a bilayer of H-MoSTe (Te-Mo-S from the bottom) on H-MoSTe (S-Mo-Te from the bottom) in AbA CbC stacking (sites lettered from the bottom, anions in capitals) was studied in optB86b-vdW (remark: not checked against measurements), where its interlayer shear phonon frequency with the layers treated as rigid equals 6.1 cm-1 and its rigid-layer breathing mode frequency equals 25.6 cm-1.
a parallel bilayer of CdI2-type ZnBr2 on HfSe2 in AbC BcA stacking (anion positions in capital letters, lowest plane first, strained to remove the lattice mismatch) was studied in r2SCAN+rVV10 (remark: not checked against measurements; rough, as the fitted sliding curve is poor), where its interlayer shear phonon frequency with the layers treated as rigid equals 11.5 cm-1.
a bilayer of ZrSSe (Se-Zr-S from the bottom) on ZrSSe (S-Zr-Se from the bottom) in AbC BcA stacking (bottom-up stacking notation, uppercase anions) was studied in rev-vdW-DF2 (remark: not checked against measurements), where its interlayer shear phonon frequency with the layers treated as rigid equals 11.1 cm-1 and its rigid-layer breathing mode frequency equals 34.2 cm-1.